- YAgBi$_2$S$_5$ (space group Cmc2$_1$): r2SCAN+rVV10 shifted to the HSE06 gap n(0) 2.91, high-frequency dielectric constant ε$_∞$ 8.47, 589 nm refractive index 3.29, long-wavelength refractive-index anisotropy 0.145, birefringence value (Δn) at λ = 589 nm 0.152, E$_{onset}$ (direct absorption, α = 1/μm) 2.01 eV